Simulation summary

DD-RSH-CAM predicts that H on Se's site in orthorhombic Sb2Se3 in Pnma (on the 4c site with 3 Sb neighbours at a mean 2.87 Å) has a shortest H–Sb bond length, q = +1 of 1.75 Å, an off-center distance of the H dopant, charge state +1 of 0.89 Å, a shortest H–Sb bond length, q = -1 of 1.75 Å and an off-center distance of the H dopant, charge state -1 of 1.22 Å.